First-principles data

1. c-elemental silicon, As–As complex (As_Si–As_Si): HSE (remark: shallow levels aren't counted) most positive stable charge state 2 e, most negative stable charge state 0 e
2. Sr5V3O13(10-11) slab in P6_3/m, terminated by a half layer of O, with a half layer of Sr, O, a half layer of O and SrVO beneath, from the bulk band edges: HSE valence band maximum below the vacuum level 7.02 eV
3. Hg2CdZnS4 in I-42m, Zn-site vacancy, at the chemical potential limit most favorable to the defect: r²SCAN with HSE06 band edges defect formation energy at the valence band maximum (q = +4) 0.02 eV, defect formation energy at the valence band maximum (q = +3) 0.46 eV, defect formation energy at the valence band maximum (q = +2) 0.59 eV, defect formation energy at the valence band maximum (q = +1) 1.37 eV, defect formation energy at the valence band maximum (q = 0) 1.70 eV, defect formation energy at the valence band maximum (q = -1) 2.98 eV
4. ordered Zr0.75Ti0.25O2 in I-42m, substitutional Al impurity at the Zr site, 4d site at (0, 0.5, 0.25): r²SCAN with HSE06 band edges (remark: further charges may be stable) (2+/1-) thermodynamic transition level above the valence band edge 0.98 eV, (2+/1-) thermodynamic transition level below the conduction band edge 4.15 eV
5. Ca4GeN4 in P2_1/c, N-site vacancy, Wyckoff position 4e at (0.09, 0.75, 0.51): DD-RSH-CAM (remark: further charges may be stable) (3+/2+) thermodynamic transition level above the valence band edge 0.86 eV, (3+/2+) thermodynamic transition level below the conduction band edge 2.04 eV, (2+/1+) thermodynamic transition level above the valence band edge 1.24 eV, (2+/1+) thermodynamic transition level below the conduction band edge 1.66 eV, (1+/0) thermodynamic transition level above the valence band edge 2.88 eV, (1+/0) thermodynamic transition level below the conduction band edge 0.02 eV
6. CdSe0.886S0.114 in F-43m, chemically disordered alloy: r²SCAN+rVV10 ΔE_mix 1.5 meV per atom, regular solution parameter Ω 0.029 eV per shared site, ρ_calc 5.52 g cm⁻³, excess volume relative to Vegard's law 0.0 %
7. α-gallium mononitride, Al–Ga complex (Al_Ga–Ga_i): HSE (remark: the host may rearrange around Al_Ga–Ga_i(+1)) metastable (2+/1+) thermodynamic transition level above the valence band edge 2.00 eV, metastable (2+/1+) thermodynamic transition level below the conduction band edge 1.19 eV
8. Sr3Al2As4(001) slab in C2/c, terminated by a half layer of Sr, with AlAs beneath, from the bulk band edges: HSE E_vac − E_CBM 1.98 eV
9. Na2Mn(SO4)2(11-1) slab in C2/c, terminated by a half layer of O, with MnO3 beneath, from the bulk band edges: r²SCAN+U E_vac − E_CBM 2.07 eV
10. BaHf2O5 in C2/m, O-site vacancy, crystallographic site 4i, (x, y, z) = (0.3, 0, 0.62): r²SCAN with HSE06 band edges (remark: further charges may be stable) emission linewidth at 300 K for hole capture by the +1 charge state 0.66 eV
11. CuAl3As2Se2 in P-4m2, Se-site vacancy: r²SCAN with HSE06 band edges no. of unpaired electrons for defect charge +2 0.00, no. of unpaired electrons for defect charge 0 0.00, no. of unpaired electrons for defect charge -1 1, no. of unpaired electrons for defect charge -2 0.00
12. Mg2InGa2(210) slab in P4/mbm, terminated by a half layer of In, with Ga beneath: r²SCAN surface energy γ 0.61 J m-2
13. Sc2S3 in Fddd, interstitial S, in the growth that favours it most: r²SCAN with HSE06 band edges (remark: further charges may be stable) formation energy for E_F in the middle of the band gap 1.45 eV
14. cubic aluminium arsenide, O–O complex (O_As–O_As): r²SCAN (remark: the host may rearrange around O_As–O_As(0)) (2+/0) thermodynamic transition level above the valence band edge 0.39 eV
15. C8H4F3N in P2_1/c, N-site vacancy: DD-RSH-CAM (1+/0) thermodynamic transition level above the valence band edge 1.89 eV, (1+/0) thermodynamic transition level below the conduction band edge 4.80 eV, (0/1-) thermodynamic transition level above the valence band edge 5.88 eV, (0/1-) thermodynamic transition level below the conduction band edge 0.81 eV
16. L12 TaRh3(100) slab, terminated by a half layer of Rh, with TaRh beneath: r²SCAN outward displacement of the outermost Rh atoms relative to the slab centre -0.24 Å